{"compound": "In7PBi4Sb2", "space_group": "R3m, rhombohedral", "method": "SevenNet-l3i5 (machine-learned potential)", "lowest zone-center optical phonon frequency (negative if imaginary) [1/cm]": 14.58}